* monoclinic HfO2, complex formed by a Nb atom occupying a Hf lattice site and a vacancy on the O sublattice, 4-fold Hf-coordinated O site, mean distance 2.20 Å, total magnetic moment 1 μB for q = -2 and 2 μB for q = -3, metastable configuration for q = -3: HISS (remark: such values missed their lab check) reorganization energy in charge state -2, from the optimized geometry of charge state -3 0.86 eV, Huang–Rhys factor in charge state -2, starting from the geometry of charge state -3 24, effective phonon energy ħΩ in charge state -2, along the -2/-3 configuration coordinate 28 meV, effective phonon energy ħΩ in charge state -3, along the -2/-3 configuration coordinate 28 meV